First-principles data

With r2SCAN+rVV10 with HSE06 band edges, we obtain for La₂Sn₂O₇(100) on a t-ZrO₂(001) substrate a valence band offset ΔEv (positive if lower in ZrO₂) of -1.01 eV and a conduction band offset ΔEc (positive if lower in ZrO₂) of -2.26 eV. With r2SCAN+rVV10, we obtain for NiSi₂(111) deposited on CrB(111) an ideal work of separation of 3.01 J m-2, a d_min (film–substrate) of 2.01 Å and a contact potential difference of -0.49 eV. With r2SCAN, we obtain for Co₂Si deposited on GaN(000-1) an interfacial energy γ of 2.07 J m-2. With r2SCAN+rVV10, we obtain for P4/mmm MnPt(110) on P21/m Bi2In4S9(001) (remark: this method failed a lab check: work of separation) an ideal work of separation of 1.61 J m-2. With r2SCAN+rVV10, we obtain for the interface between CuAu(101) and rock salt-type ZrN(110) an ideal work of separation of 3.01 J m-2, an interfacial work of adhesion (bounded above by 2γ of the metal) of 2.81 J m-2, a Young's contact angle of 0 deg and an equilibrium interfacial distance d0 of 2.18 Å. Calculations on CuPN₂(101) deposited on Ba₂PCl(10-14) with r2SCAN+rVV10 yield an ideal work of separation of 2.00 J m-2, a d_min (film–substrate) of 2.16 Å and an interface dipole potential step ΔV of 2.65 eV. With r2SCAN+rVV10, we obtain for KLuS₂(10-14) deposited on Rb₂HgO₂(001) an ideal work of separation of 0.51 J m-2, a d_min (film–substrate) of 2.31 Å and an interface dipole potential step ΔV of 4.08 eV. With r2SCAN with HSE06 band edges, we obtain for crystalline TiC on amorphous Al2O3 (remark: a learned potential made the glass; doubtful) a hole injection barrier of 3.052 eV.